DFT results

| crystal | space group | system | theory | remark | result |
|---|---|---|---|---|---|
| Li2MgPb | P63/mmc | (0001) surface, 4.3 Å film | PBEsol | - | mean distance to the nearest neighbour 2.769 Å; distance between the film's outermost nuclei 2.729 Å; shortest distance between two atoms 2.729 Å |
| Zr₃HfO₈ | I4̄2m | Ta_Zr (site 1 of 2), 1/12 substitution | r2SCAN | doubtful: differences from other cells or methods may come from unequal k-meshes, smearings or other settings | largest spin moment on one atom 0.374 μB |